K₂Na₃Br₅ (space group I4/mmm), substitutional cesium impurity at the potassium site, 1 in every 10 substituted by r2SCAN -> substitutional energy 0.41 eV
WMo₃Se₃Te₅ (space group P3m1), substitutional bismuth impurity at the tellurium site (site 1 of 5), 1 in every 15 substituted by rev-vdW-DF2 -> substitutional energy 1.26 eV
HfTaC₂ (space group R3̄m), substitutional fluorine impurity at the carbon site, 1 in every 14 substituted by r2SCAN+D3(BJ)-ATM -> substitutional energy -1.68 eV
SiGe (space group P1), substitutional aluminum impurity at the silicon site (site 6 of 6), 1 in every 24 substituted by PBE (remark: doubtful) -> substitutional energy 0.31 eV
WTaS₂Se₂ (space group P6̄m2), substitutional indium impurity at the tantalum site, 1 in every 4 substituted by PBE+D3(BJ) -> substitutional energy 3.96 eV
GaSn (space group I4̄m2), substitutional zinc impurity at the tin site, 1 in every 16 substituted by r2SCAN (remark: doubtful: it includes the strain energy of another functional's geometry) -> substitutional energy 0.50 eV
Mo₄S₅Te₃ (space group P3m1), substitutional tantalum impurity at the molybdenum site (site 4 of 4), 1 in every 16 substituted by LDA (remark: doubtful: it includes the strain energy of another functional's geometry) -> substitutional energy -0.08 eV
InS, substitutional iodine impurity at the sulfur site in a sheet, 1 in every 18 substituted by PET-OMat-S (machine-learned potential) -> substitutional energy 0.58 eV
CdZn₅O₆ (space group P3m1), substitutional phosphorus impurity at the oxygen site (site 4 of 6), 1 in every 24 substituted by PBE -> substitutional energy 4.42 eV
In₅GaN₆ (space group Pmm2), substitutional oxygen impurity at the nitrogen site (site 2 of 4), 1 in every 12 substituted by PBE -> substitutional energy -2.49 eV
Ge₃Si₃N₈ (space group Pm), substitutional aluminum impurity at the germanium site (site 2 of 3), 1 in every 6 substituted by PBEsol -> substitutional energy -1.01 eV
Si₅C (space group I4̄m2), substitutional arsenic impurity at the carbon site, 1 in every 5 substituted by PBE (remark: doubtful: it includes the strain energy of another functional's geometry) -> substitutional energy -1.78 eV
BaMg₂Tl (space group Fm3̄m), substitutional tin impurity at the thallium site, 1 in every 8 substituted by SevenNet-l3i5 (machine-learned potential) -> substitutional energy -0.42 eV
WVS₄ (space group P6̄m2), substitutional indium impurity at the tungsten site, 1 in every 4 substituted by vdW-DF-cx (remark: doubtful: it includes the strain energy of another functional's geometry) -> substitutional energy 5.46 eV
SnPtS2Se2 (space group Pm), As substituting for Se (next to 2 Pt and 1 Sn), 1 in 8 by PBE (remark: doubtful: it includes the strain energy of another functional's geometry) -> substitutional energy 0.90 eV
MgAl₃B₈ (space group P6/mmm), substitutional indium impurity at the magnesium site, 1 in every 4 substituted by optB86b-vdW (remark: doubtful: it includes the strain energy of another functional's geometry) -> substitutional energy 2.75 eV
1T-ZrTe₂, substitutional bismuth impurity at the tellurium site, 1 in every 18 substituted by r2SCAN+D3(BJ) -> substitutional energy 1.69 eV
ZrSnS₂Se₂ (space group P2/m), substitutional phosphorus impurity at the selenium site, 1 in every 8 substituted by r2SCAN+D3(BJ) -> substitutional energy 2.05 eV
PtSe₂, substitutional antimony impurity at the platinum site in a sheet, 1 in every 12 substituted by PET-OMAD-S (machine-learned potential) -> substitutional energy 0.39 eV
ZrTi₃Si₈ (space group Cm), substitutional niobium impurity at the titanium site (site 2 of 2), 1 in every 6 substituted by PW91 (remark: doubtful: it includes the strain energy of another functional's geometry) -> substitutional energy 0.44 eV
gahnite (ZnAl₂O₄), substitutional indium impurity at the aluminum site, 1 in every 8 substituted by PET-MAD-S 1.6 (machine-learned potential) -> substitutional energy 4.58 eV
rock salt ScP (space group Fm3̄m), substitutional yttrium impurity at the scandium site, 1 in every 16 substituted by PBEsol -> substitutional energy -0.03 eV
TiSn₂Se₆, substitutional arsenic impurity at the selenium site (next to 3 Sn) in a sheet, 1 in every 18 substituted by PBEsol -> substitutional energy 1.40 eV
ZnTiO₃ (space group P1̄), substitutional magnesium impurity at the zinc site, 1 in every 6 substituted by PBEsol -> substitutional energy -3.03 eV